Simulation summary

Task: estimate the PBEsol+DMFT result for a (010) slab of Ti4FeNi in No. 65 (thickness t = 14.3 Å).
Answer: max. long-lived d moment (PM state) 0.453 μB, max. instantaneous d moment 1.753 μB and m*/m_band 1.360

Task: estimate the DFT (LDA) result for a Na atom occupying a Zn lattice site (Na_Zn) in ilmenite-type ZnSiO3 in No. 148 (1 in every 8 substituted) (remark: doubtful: the moment doesn't fit the electron count, so bands are partly filled on this k-mesh).
Answer: total magnetization of the cell 0.873 μB and largest local magnetic moment (spin contribution) 0.059 μB

Task: estimate the DFT-PBEsol result for a neutral Ba-site vacancy (V_Ba) in double perovskite Ba2CdWO6 in No. 225 (supercell of 30 atoms) (remark: doubtful: the moment doesn't fit the electron count, so bands are partly filled on this k-mesh).
Answer: total magnetization of the cell 1.774 μB and largest local magnetic moment (spin contribution) 0.210 μB

Task: estimate the DFT (r2SCAN) result for Ta substituting for Hf in Ba2HfSe4 in P21/m (1 in 4).
Answer: cell length a 7.422 Å, lattice parameter b 7.280 Å, length of lattice vector c 9.184 Å, doped-site bond distance d_avg, averaged over the 4 nearest neighbours 2.443 Å and atomic volume change ΔΩ/Ω0 -0.853 %